First-principles data

| Formula | Symmetry | Case | Theory | Result |
|---|---|---|---|---|
| CsZnGaF<sub>6</sub> | No. 149 | on the lattice of CsZnAlF6 | r²SCAN | mean nearest-neighbour distance 2.022 angstrom; mean distance between the gallium site and the 6 closest atoms 1.894 angstrom |
| rocksaline MgMoN<sub>2</sub> | - | +2% uniaxial strain along [0001], other dimensions held | r²SCAN | mean nearest-neighbour distance 2.138 angstrom; min. N–1NN distance 2.126 angstrom; first-shell N bond distance (max.) 2.175 angstrom |
| Cu<sub>2</sub>ZnI<sub>4</sub> | No. 121 | +2% uniaxial strain along [100], other dimensions held | r²SCAN | mean nearest-neighbour distance 2.626 angstrom; min. I–1NN distance 2.624 angstrom; first-shell I bond distance (max.) 2.638 angstrom |
| CaLaPt<sub>2</sub>Zn<sub>2</sub> | No. 164 | on the lattice of SrLaPt2Zn2 | GGA-PBEsol | mean nearest-neighbour distance 2.757 angstrom; mean distance between the calcium site and the 12 closest atoms 3.232 angstrom |
| orthorhombic BTO | - | +2.25% shear strain between [001] and [010] | r²SCAN | mean nearest-neighbour distance 2.061 angstrom; min. Ba–1NN distance 2.771 angstrom; first-shell Ba bond distance (max.) 2.978 angstrom |
| MnCo<sub>5</sub>Ni<sub>2</sub> | No. 139 | on the lattice of MnCo5Pt2 | r²SCAN | mean nearest-neighbour distance 2.612 angstrom; mean distance between the nickel site and the 12 closest atoms 2.612 angstrom |
| Ba<sub>3</sub>In<sub>2</sub>O<sub>6</sub> | No. 139 | +3% shear strain between [110] and [001] | HSE | mean nearest-neighbour distance 2.244 angstrom; min. Ba–1NN distance 2.557 angstrom; first-shell Ba bond distance (max.) 2.798 angstrom |
| ZnPbBi<sub>2</sub> | No. 122 | on the lattice of ZnSnBi2 | r²SCAN | mean nearest-neighbour distance 2.759 angstrom; mean distance between the lead site and the 4 closest atoms 2.978 angstrom |
| ZrW<sub>2</sub>Mo<sub>5</sub> | No. 139 | on the lattice of TaW2Mo5 | r²SCAN | mean nearest-neighbour distance 2.732 angstrom; mean distance between the zirconium site and the 8 closest atoms 2.768 angstrom |
| Na3AsSe4 | I-42m | on the lattice of Na3SbSe4 | r²SCAN | mean nearest-neighbour distance 2.569 angstrom; mean distance between the arsenic site and the 4 closest atoms 2.334 angstrom |
| Sn<sub>2</sub>Si<sub>7</sub>C | No. 160 | +1.5% biaxial strain in the (0001) plane, other dimensions held | r²SCAN | mean nearest-neighbour distance 2.289 angstrom; min. Si–1NN distance 1.903 angstrom; first-shell Si bond distance (max.) 2.633 angstrom |
| Zr3AlC | Pm-3m | on the lattice of Ti3AlC | r²SCAN | mean nearest-neighbour distance 2.258 angstrom; mean distance between the zirconium site and the 2 closest atoms 2.085 angstrom |